MoReO6 [P4/mmm] | LAK (remark: doubtful: it includes the strain energy of another functional's geometry) | enthalpy of formation: -1.93 eV per atom
Au2LiRb [P4/mmm], pressure: 8 GPa | r2SCAN (remark: doubtful) | Fermi velocity averaged over the Fermi surface: 5.622 10⁵ m/s